Simulation summary

RhCo intermetallic [R-3m], (11-20) surface plane, 9.1 Å slab | DFT-PBEsol | mean distance to the nearest neighbour: 2.478 Å | distance between the film's outermost nuclei: 7.764 Å | shortest distance between two atoms: 2.368 Å
C40 Si2W, (11-20) surface plane, 9.9 Å slab | DFT-PBEsol | mean distance to the nearest neighbour: 2.523 Å | distance between the film's outermost nuclei: 9.361 Å | shortest distance between two atoms: 2.456 Å
CdCl2 [Pnnm], (001) surface, 5.8 Å film | DFT-r2SCAN | mean distance to the nearest neighbour: 2.457 Å | distance between the film's outermost nuclei: 4.191 Å | shortest distance between two atoms: 2.439 Å
ordered HfS0.5Se1.5 [Pm], free-standing 2D crystal, 2 monolayers | r2SCAN+D3(BJ) | mean distance to the nearest neighbour: 2.599 Å | height between the outermost atoms: 9.321 Å | mean spacing of the layers: 6.169 Å
Li2VAlO4 [Pmmn], (100) surface, 8.1 Å film | DFT-PBEsol | mean distance to the nearest neighbour: 1.853 Å | distance between the film's outermost nuclei: 6.328 Å | shortest distance between two atoms: 1.764 Å
AlAs, (110) film, about 14 Å thick, with N for the outermost As | DFT-r2SCAN | mean distance to the nearest neighbour: 2.234 Å | height between the outermost atoms: 10.66 Å | distance from a replaced site to the nearest atom of the rest of the film: 1.859 Å
BiSSbTe2 [R3m], free-standing 2D crystal, layer count 1 | PBE+D3(BJ) | mean distance to the nearest neighbour: 2.962 Å | height between the outermost atoms: 6.969 Å | lattice constant a: 4.173 Å
TaTe4 [P4/mcc], (110) surface, 18.8 Å film | DFT-PBE | mean distance to the nearest neighbour: 2.866 Å | distance between the film's outermost nuclei: 18.06 Å | shortest distance between two atoms: 2.779 Å
TiMo [P21/m], (001) surface, 15.2 Å film | DFT-PBE | mean distance to the nearest neighbour: 2.589 Å | distance between the film's outermost nuclei: 13.57 Å | shortest distance between two atoms: 2.456 Å
indium gallium magnesium oxide InGaMgO4 [R3m], (11-20) surface plane, 8.4 Å slab | DFT-PBEsol | mean distance to the nearest neighbour: 1.957 Å | distance between the film's outermost nuclei: 6.925 Å | shortest distance between two atoms: 1.850 Å
molybdenum germanide MoGe2 [Pnma], (001) surface plane, 17.1 Å slab | DFT-PBEsol | mean distance to the nearest neighbour: 2.573 Å | distance between the film's outermost nuclei: 15.48 Å | shortest distance between two atoms: 2.518 Å
ruthenium germanide RuGe [Pm-3m], (110) surface plane, 8.5 Å slab | DFT-PBEsol | mean distance to the nearest neighbour: 2.542 Å | distance between the film's outermost nuclei: 6.554 Å | shortest distance between two atoms: 2.496 Å
TaAl intermetallic [P4/mmm], (110) surface plane, 9.9 Å slab | DFT-PBEsol | mean distance to the nearest neighbour: 2.783 Å | distance between the film's outermost nuclei: 7.983 Å | shortest distance between two atoms: 2.745 Å
cadmium tin phosphide CdSnP2 [P3m1], (11-20) surface plane, 8.3 Å slab | DFT-PBEsol | mean distance to the nearest neighbour: 2.475 Å | distance between the film's outermost nuclei: 7.128 Å | shortest distance between two atoms: 2.395 Å
palladium nickel silicide PdNiSi2 [Pmn21], (100) surface plane, 11.9 Å slab | DFT-PBE | mean distance to the nearest neighbour: 2.324 Å | distance between the film's outermost nuclei: 10.09 Å | shortest distance between two atoms: 2.224 Å
GeSiTi [C2/c], (001) surface plane, 4.4 Å slab | DFT-PBE | mean distance to the nearest neighbour: 2.529 Å | distance between the film's outermost nuclei: 2.453 Å | shortest distance between two atoms: 2.412 Å
CSi3Sn2 [Imm2], (010) surface plane, 11.8 Å slab | DFT-PBEsol | mean distance to the nearest neighbour: 2.228 Å | distance between the film's outermost nuclei: 10.25 Å | shortest distance between two atoms: 2.076 Å
orthorhombic ZnSiN2 [Pna21], (100) surface, 5.2 Å film | DFT-r2SCAN | mean distance to the nearest neighbour: 1.714 Å | distance between the film's outermost nuclei: 3.648 Å | shortest distance between two atoms: 1.645 Å
Mg2BrCl3 [C2/m], sheet, 1 layer | PBE+D3(BJ) | mean distance to the nearest neighbour: 2.537 Å | height between the outermost atoms: 3.198 Å | lattice constant a: 7.343 Å
tin zinc oxide Sn5ZnO6 [Pmm2], free-standing 2D crystal, 2 monolayers | PBE+D3(BJ) | mean distance to the nearest neighbour: 2.162 Å | height between the outermost atoms: 7.227 Å | mean spacing of the layers: 4.813 Å
NbN, (10-10) film, about 8 Å thick, with Ta for the outermost Nb | DFT-PBE | mean distance to the nearest neighbour: 2.148 Å | height between the outermost atoms: 6.447 Å | distance from a replaced site to the nearest atom of the rest of the film: 2.115 Å
strontium fluoride SrF2, (110) thin film, ~8 Å thick, outermost Sr replaced by Ca | DFT-PBEsol | mean distance to the nearest neighbour: 2.317 Å | height between the outermost atoms: 5.881 Å | distance from a replaced site to the nearest atom of the rest of the film: 2.224 Å
lithium lutetium chloride Li2LuCl5 [I4/m], (100) surface plane, 8.1 Å slab | DFT (LDA) | mean distance to the nearest neighbour: 2.328 Å | distance between the film's outermost nuclei: 7.843 Å | shortest distance between two atoms: 2.144 Å
silver antimonide Ag3Sb [Pmmn], (100) surface plane, 9.6 Å slab | DFT-PBEsol | mean distance to the nearest neighbour: 2.887 Å | distance between the film's outermost nuclei: 7.297 Å | shortest distance between two atoms: 2.863 Å